Formula  Symmetry  Case  Theory  Remark  γ_surf [J m-2]
intermetallic AgIn  P21/m  (100) facet, thickness t = 6.5 Å  HSE06  doubtful: it includes the strain energy of another functional's geometry  0.58
InNiO3  R3c  (11-20) surface, 5.2 Å film  r2SCAN  -  1.15
cesium palladium bromide CsPdBr3  C2/m  (010) facet, thickness t = 16.1 Å  PET-OMat-S (machine-learned potential)  -  0.03
V2IrC  R3m  (11-20) surface, 4.2 Å film  SevenNet-0 (machine-learned potential)  -  3.03
scandium zinc nitride Sc3ZnN  Cmcm  (110) facet, thickness t = 9.4 Å  HSE06  doubtful: it includes the strain energy of another functional's geometry  1.43
ordered CdS0.5Se0.5  P3m1  (11-20) facet, thickness t = 4.2 Å  LDA  doubtful: it includes the strain energy of another functional's geometry  0.38
TaSi2C3  I-4m2  (100) facet, thickness t = 6.3 Å  MS1  doubtful: it includes the strain energy of another functional's geometry  1.85
intermetallic MgSc3In2  P4/mmm  (110) facet, thickness t = 5.0 Å  MACE-MPA-0 (machine-learned potential)  -  0.89
Rb5H3Cl2  C2/m  (100) facet, thickness t = 6.2 Å  GAM  doubtful: it includes the strain energy of another functional's geometry  0.30
intermetallic HfZrMoZn  P4mm  (110) facet, thickness t = 7.1 Å  MACE-MPA-0 (machine-learned potential)  -  1.82
Li2TeF6  P-31m  (10-10) facet, thickness t = 13.1 Å  HSEsol  doubtful: it includes the strain energy of another functional's geometry  0.27
intermetallic Ti3MoGa2  P4/mmm  (110) facet, thickness t = 6.8 Å  HSE06  doubtful: it includes the strain energy of another functional's geometry  2.09
intermetallic VPd  Pnma  (100) facet, thickness t = 4.6 Å  r2SCAN  -  1.73
titanium molybdenum silicide TiMoSi  Pnma  (001) facet, thickness t = 8.0 Å  vdW-DF2  doubtful: it includes the strain energy of another functional's geometry  2.03
intermetallic Y3Cu2  Cmmm  (100) facet, thickness t = 4.4 Å  PBEsol  -  1.19
scandium tin telluride Sc5SnTe5  C2/m  (100) facet, thickness t = 12.2 Å  HSE12s  doubtful: it includes the strain energy of another functional's geometry  1.04